Formula  System  Theory  Remark  Al-O distance in the transition state (breaking bond) [Å]  Magnitude of the transition state's imaginary frequency (rigid slab) [cm-1]  Net Bader charge on the adsorbate in the transition state [e]  Zero-point correction to the forward barrier [eV]
reaction Al(hfac)(CH3)* → Al(CH3)* + hfac* on Cu(111)  hfac: hexafluoroacetylacetonate  rev-vdW-DF2  -  2.96  51  0.12  -0.05
reaction Al(acac)* → Al* + acac* on Al-terminated θ-CuAl2(001)  acac: acetylacetonate  rev-vdW-DF2  the surface itself rearranges; DFT didn't follow the whole path  2.36  95  -2.08  -0.03
reaction Al(acac)(CH3)2* → Al(CH3)2* + acac* on Al-terminated RuAl(100)  acac: acetylacetonate  rev-vdW-DF2  DFT didn't follow the whole path  3.31  94  -0.89  -0.05